1. V2NbCu3 (P4/mmm): SevenNet-0 (machine-learned potential) (remark: without LO-TO splitting) highest zone-center phonon 305 cm⁻¹
2. TaIr2Al3 (P4/mmm): PET-OMat-S (machine-learned potential) (remark: without LO-TO splitting) highest zone-center phonon 404 cm⁻¹
3. TiNi4S4 (I-42m): SevenNet-l3i5 (machine-learned potential) (remark: without LO-TO splitting) highest zone-center phonon 337 cm⁻¹
4. Ag1 Cd2 Sc1 (Fm-3m, no. 225): DFT-r2SCAN (remark: without LO-TO splitting) highest zone-center phonon 209 cm⁻¹